Calculated properties

[LDA] AlN (wurtzite), Lu content 8.33% of cation sites, (0001) film, +1% biaxial strain, one Al₄₄Lu₄N₄₈ SQS, lowest-barrier unconstrained switching path found, 48 f.u. (remark: not checked against measurements): polarization switching barrier = 78.3 meV per formula unit
[LDA] orthorhombic Pca2_1 Hf₀.₅Zr₀.₅O₂ with Gd and Ge on 6.25% and 3.12% of the cation sites and compensating V_O on 1.56% of the O sites, mechanically free, single SQS configuration Zr₁₅Hf₁₄Gd₂GeO₆₃, uniform polarization flip, spacer layers turn polar and polar layers turn into spacers (remark: not checked against measurements): polarization switching barrier = 38.3 meV per formula unit, energy difference between the reversed and initial states at fixed dopant positions = 23.9 meV per formula unit, ½ΔP on switching, c-axis component = 48.5 μC cm⁻²
[r2SCAN+rVV10] Sc- and F-doped o-HfO₂ (Pca2₁), Sc on 12.5% of cation sites and F on 6.25% of anion sites, unstressed, one Hf₂₈Sc₄O₆₀F₄ SQS, uniform polarization inversion, polar → tetragonal → reversed polar (remark: not checked against measurements; the tetragonal structure is distorted): polarization switching barrier = 86.6 meV per formula unit, energy difference between the reversed and initial states at fixed dopant positions = 4.6 meV per formula unit, ½ΔP on switching, c-axis component = 49.3 μC cm⁻²
[r²SCAN] polar orthorhombic (Pca21) Hf0.5Zr0.5O2 with La on 6.25% of the cation sites, Si on 3.12% of the cation sites and compensating vacancies on 1.56% of the O sites, stress-free, one quasi-random Zr15Hf14La2SiO63 cell, uniform polarization reversal through the tetragonal structure (remark: not checked against measurements; includes an atom's hop to another site): polarization switching barrier = 34.5 meV per formula unit, energy difference between the reversed and initial states at fixed dopant positions = -9.1 meV per formula unit, ½ΔP on switching, c-axis component = 44.2 μC cm⁻²